Calculated properties

SevenNet-l3i5 (machine-learned potential) predicts that HfTiIr2 in Pmma (2 + 2 superlattice) has a formation enthalpy of -0.89 eV atom⁻¹.